Simulation summary

adsorbed Br2 on a bare α-Al2O3 (0001) surface, 0.73 intact molecules per nm² by r2SCAN+rVV10 => surface deformation energy 0.17 eV, energy cost of distorting the adsorbate from its free geometry to its adsorbed geometry 0.04 eV, interaction energy of adsorbate and substrate frozen in their adsorbed geometries -0.98 eV, E_ads,nl (nonlocal dispersion part of the adsorption energy) -0.19 eV, zero-point energy change upon adsorption (ΔZPE) 0.02 eV, highest harmonic wavenumber of the adsorbate 310 cm-1
gas-phase reaction Cu(iPr-fmd)2 → Cu(iPr-fmd) + iPr-fmd, iPr-fmd: N,N'-diisopropylformamidinato by ωB97M-V//PBE0-D3(BJ) (remark: not checked against measurements) => bond dissociation enthalpy at 298 K 260.1 kJ mol⁻¹, ΔG_r at 298 K and 1 bar 195 kJ mol⁻¹, ΔG_r at 500 K and 1 bar 150 kJ mol⁻¹, ΔG_r at 700 K and 1 bar 105 kJ mol⁻¹
cleavage of the Si–F bond by water, assisted by HF, in the SiH(SiH3)2–F cluster model of halogen-etched silicon in aqueous solution, adduct-free direct pathway, 1 M etchant, 3 added explicit waters by ωB97M-V/C-PCM//B3LYP-D4 (remark: this method missed its lab check) => G(reactant complex) − G(separated reactants) at 25 °C 33.3 kJ mol⁻¹, relative Gibbs energy of the TS at 25 °C (Si-O formation, Si-F cleavage and 5 H transfers, separated reactants = 0) 78.7 kJ mol⁻¹, Gibbs energy ΔG of the post-reactive complex relative to the reactants at infinite separation (25 °C) 62.1 kJ mol⁻¹
clean W(110) surface, O atom (bonded to C, and to W of the surface; accepting an H bond from O) of intact adsorbed hexafluoroacetylacetone (enol), surface coverage 0.88 nm⁻² by r2SCAN ΔSCF on r2SCAN+rVV10 geometries (remark: its lab check passed, but had no case like this) => E_B(O 1s) (E_F = 0, calibrated to one experimental line) 531.14 eV
bare Ru(0001) versus α-cristobalite SiO2(101) with 4.9 Si-H per nm², initial uptake of tricarbonyl(trimethylenemethane)ruthenium after the inhibitor aniline (100 Pa; a full layer wherever it stays), precursor at 10 Pa by transition-state theory on rev-vdW-DF2//r2SCAN+rVV10 (no better than guessing on published processes) (remark: this method missed its lab check on sticking probabilities; first steps on ideal surfaces, not a film's selectivity; this approach missed its lab check on selectivity; uptake on H-terminated cristobalite may be too high; uptake on Ru(0001) may be too high) => log10 of the uptake rate on Ru(0001) over that on H-terminated cristobalite (150 °C) 22.6, log10 of the uptake rate on Ru(0001) over that on H-terminated cristobalite (250 °C) 18.9, log10 of the uptake rate on Ru(0001) over that on H-terminated cristobalite (350 °C) 16.3
amorphous InGaZnO4 (cooled at 270 K/ps), O atom (bonded to 1 In, 1 Ga and 1 Zn; 2.75 Å from the defect) at interstitial H (charge -1; as H on metal; nearest metals Ga at 1.5 Å, Zn at 2.5 Å, In at 2.6 Å, Zn at 2.9 Å and In at 3.3 Å) by r2SCAN (remark: such values missed their lab check; a learned potential made the glass; usually not the lowest form at this charge) => C_Q(¹⁷O) -5.83 MHz, EFG asymmetry parameter η 0.66
freestanding (100)-oriented cubic Fm-3m HfO2 thin film with a thickness of 4 cation layers, nothing adsorbed on either face by HSE06 on r2SCAN+rVV10 geometries (remark: not checked against measurements) => parent bulk phase energy with the monoclinic (P21/c) bulk set to zero 237.2 meV per cation
amorphous SiO2 surface bearing 4.1 OH groups per nm², reaction O-H* + Ru(EtCp)2 → O-Ru(EtCp)* + EtCpH (Ru(EtCp)2 = bis(ethylcyclopentadienyl)ruthenium) at a full inhibitor layer of acetylacetone (enol) (bound by Hacac → C5H7O2* + H*; 0.7 per nm²), in-plane cell area 1.45 nm², pressure of the gas 10 Pa by transition-state theory on HSE06-D3(BJ)//r2SCAN+rVV10 (remark: not checked against measurements; one patch of a glass that a learned potential made; the slab has a lower form; with estimated vibrations) => Arrhenius activation energy for reaction from the adsorbed state (250 °C) 2.15 eV, log10 of the forward rate constant from the adsorbed state (s⁻¹) at 250 °C -9.6, log10 of the backward rate constant (s⁻¹) at 250 °C 2.7, k_B T² d ln k_des/dT for the gaseous product at 250 °C 1.85 eV, 250 °C desorption rate constant of the gaseous product, as log10(k/s⁻¹) -0.1, log10 of forward reaction events per site per second at 250 °C, disregarding the reverse reaction -13.8
cation-codoped polar orthorhombic ZrO2 containing Gd (6.25% of cation sites) and Nb (6.25% of cation sites), σ = 0, single SQS configuration, Zr28Gd2Nb2O64 by r2SCAN+rVV10 (remark: not checked against measurements) => ⟨ε_∞⟩ 5.11
gaseous MgClI⁻, doublet, anion of: chloroiodomagnesium by ωB97X-D3(BJ) => Mg partial atomic charge (Hirshfeld) 0.01 e, Cl partial atomic charge (Hirshfeld) -0.50 e, I partial atomic charge (Hirshfeld) -0.52 e, Mg Hirshfeld spin population 0.85, Cl Hirshfeld spin population 0.06, I Hirshfeld spin population 0.09
gaseous ZnEt2(PMe3) by PBE0-D3(BJ) => dipole moment of the molecule, μ 3.88 D, HOMO eigenvalue -5.85 eV, theoretical E_gap (HOMO-LUMO) 5.48 eV, zero-point correction 635.8 kJ mol⁻¹, S°(298 K) 538 J/(mol K), harmonic wavenumber of the most intense infrared absorption 3064 cm-1
the gas-phase dissociative electron attachment e⁻ + MeCpH → MeCp + H⁻, parent molecule: 1-methylcyclopentadiene by PBE0-D3(BJ)//ωB97X-D3(BJ) (remark: not checked against measurements) => minimum energy thermochemically required for the reaction at 0 K 2.67 eV
the gas-phase dissociative ionization e⁻ + SiFBr → SiBr + F⁺ + 2 e⁻ by CCSD(T)//ωB97X-D3(BJ) (remark: not checked against measurements) => minimum energy thermochemically required for the reaction at 0 K 23.58 eV
rock salt GaN with Zn on 25% of the cation sites and Nb on 12.5% of the cation sites, stress-free, one quasi-random Ga30Zn12Nb6N48 cell by r2SCAN (remark: not checked against measurements) => unit-cell parameter a 4.294 angstrom
AlMe3 adsorbed on bare Si(111), with adatoms and rest atoms (2×2), 0.65 intact molecules per nm² by HSE06-D3//r2SCAN+rVV10 (remark: the same calculation in r2SCAN+rVV10 missed its lab check; at best metastable, as a reacted form is lower in r2SCAN+rVV10) => E(adsorbate/surface) − E(surface) − ½E(Al2Me6) -0.74 eV
free pair of neutral boron and calcium atoms, state: lowest found, energy reference: free atoms by scalar-relativistic CCSD(T) (remark: not checked against measurements) => interatomic potential energy U(r) at r = 0.1 Å 7535.9 eV, interatomic potential energy U(r) at r = 0.125 Å 5309.6 eV, interatomic potential energy U(r) at r = 0.15 Å 3940.0 eV, interatomic potential energy U(r) at r = 0.2 Å 2376.9 eV, interatomic potential energy U(r) at r = 0.25 Å 1525.0 eV, interatomic potential energy U(r) at r = 0.3 Å 1017.8 eV
the aqueous cleavage of the Si-Si bond of Si(SiH3)F2-SiH3 (a cluster model of silicon) by HF with H3O⁺, 3 further explicit waters, etchant at 1 mol/L, its parts already together, an alternative to the lowest path found, direct path with no adduct by DLPNO-CCSD(T)/CBS//B3LYP-D4 plus ωB97M-V/SMD solvation (remark: this method missed its lab check) => maximum Gibbs energy rise from the reactants or any minimum to a later transition state at 25 °C 127.8 kJ mol⁻¹
Au substituting for Mo in free-standing monolayer 2H-MoSe2 by rev-vdW-DF2 (remark: such values missed their lab check) => transition level ε(2+/+) measured from the VBM -0.60 eV, transition level ε(2+/+) measured down from the CBM 2.09 eV, ε(+2/+1) vs. vacuum -6.13 eV, transition level ε(+/0) measured from the VBM 0.30 eV, transition level ε(+/0) measured down from the CBM 1.20 eV, ε(+1/0) vs. vacuum -5.24 eV
free pair of neutral magnesium and gold atoms, lowest unrestricted SCF solution located by scalar-relativistic PBE0 (remark: unlike r2SCAN's) => net number of unpaired spins at a separation of 0.45 Å 1
cubic Nb (space group No. 229), free-standing 0.75 nm diameter [111] nanowire, 7-atom repeat unit by RPBE on rescaled r2SCAN geometries => N(E_F) 1.14 states/(eV atom)
Mg and Hf co-doped wurtzite GaN (8.33% and 8.33% of cation sites, respectively), σ = 0, single SQS configuration, Ga40Mg4Hf4N48 by LDA (remark: not checked against measurements) => v_L along c at constant D 7.27 km s⁻¹
non-crystalline In–Ga–Zn oxide with [In]:[Ga]:[Zn] = 2:1:3, O atom (bonded to 3 In and 1 Zn at 1.94 to 2.47 Å), defect-free, melt-quenched sample 2 by LAK on r2SCAN geometries (remark: such values missed their lab check; a learned potential made the glass) => C_Q(¹⁷O) 2.72 MHz
non-crystalline In–Ga–Zn oxide with [In]:[Ga]:[Zn] = 10:1:1, In atom (bonded to 6 O; 2.61 Å from the defect) at interstitial H (charge +1; as a hydroxyl; nearest metals Zn at 2.4 Å, In at 2.6 Å, Ga at 2.6 Å, In at 2.7 Å and In at 2.8 Å) by LAK on r2SCAN geometries (remark: such values missed their lab check, which had only other elements; a learned potential made the glass; the sign means little, as η is near 1) => ¹¹⁵In quadrupolar coupling constant C_Q -122 MHz
oxidation of the Si–H bond in the silicon cluster model Si(SiH3)3–H by aqueous H2O2, stepwise oxidation mechanism, 3 additional explicit waters, etchant concentration 1 mol/L by ωB97M-V/SMD//B3LYP-D4 (remark: this method missed its lab check; the change with temperature is unreliable) => maximum Gibbs energy rise from the reactants or any minimum to a later transition state at 80 °C 161.6 kJ mol⁻¹, log10 of the Eyring rate constant per bond (s⁻¹) at 80 °C and 1 M etchant -11.0
gaseous GaH3(OMe2)⁺, doublet, cation of: (dimethyl ether)trihydridogallium by ωB97X-D3(BJ) => energy of zero-point vibrations 2.729 eV
the gas-phase reaction ZrCl4(PH3) → ZrCl4 + PH3 by ωB97M-V//PBE0-D3(BJ) (remark: not checked against measurements) => bond dissociation enthalpy at 298 K 38.8 kJ mol⁻¹, ΔG_r at 298 K and 1 bar -1 kJ mol⁻¹, ΔG_r at 500 K and 1 bar -28 kJ mol⁻¹, ΔG_r at 700 K and 1 bar -55 kJ mol⁻¹
Re_W in free-standing monolayer 2H-WSe2 under 2% biaxial compressive strain by HSE06 => stable charge state at midgap Fermi level 1 e, maximum stable charge state 1 e, lowest thermodynamically stable charge state -1 e
TaIrSi (space group Pnma), r2SCAN structure, axes b < a < c by r2SCAN + SOC => ρλ along the a axis at constant λ 52.7 ×10⁻¹⁶ Ω m², resistivity–mean free path product for transport along b, constant-λ approximation 41.4 ×10⁻¹⁶ Ω m², ρ₀λ product along c (constant mean free path approximation) 73.9 ×10⁻¹⁶ Ω m², resistivity scaling figure of merit ρλ (constant-λ approximation, from orientation-averaged σ) 52.9 ×10⁻¹⁶ Ω m²
gas-phase dissociation Nb(NtBu)H2 → Nb(NtBu)H + H by B2GP-PLYP-D3(BJ)//ωB97X-D3(BJ) (remark: not checked against measurements) => BDE(0 K) 2.95 eV
cubic RuSi (space group No. 221), hydrogen in an interstitial position, in equilibrium with H2 at 1 bar, compound phases excluded by r2SCAN+rVV10 on rescaled r2SCAN geometries (remark: not checked against measurements) => log₁₀ solubility of H (H/host atomic ratio) at 100 °C -28.8, log₁₀ solubility of H (H/host atomic ratio) at 400 °C -17.2, log₁₀ solubility of H (H/host atomic ratio) at 800 °C -11.8
non-crystalline In–Ga–Zn oxide with [In]:[Ga]:[Zn] = 1:3:6, Zn atom (bonded to 4 O at 1.94 to 2.09 Å), defect-free, melt-quenched sample 2 by HSE06 on r2SCAN geometries (remark: such values missed their lab check; a learned potential made the glass) => ⁶⁷Zn quadrupole coupling constant (C_Q) 37.7 MHz
free pair of neutral sulfur and cadmium atoms, state: lowest found, energy reference: free atoms by scalar-relativistic MP2 (remark: not checked against measurements) => interatomic potential energy U(r) at r = 1.2 Å 45.30 eV, interatomic potential energy U(r) at r = 1.3 Å 29.20 eV, interatomic potential energy U(r) at r = 1.4 Å 18.51 eV, interatomic potential energy U(r) at r = 1.5 Å 11.34 eV, interatomic potential energy U(r) at r = 1.6 Å 6.546 eV, interatomic potential energy U(r) at r = 1.8 Å 1.355 eV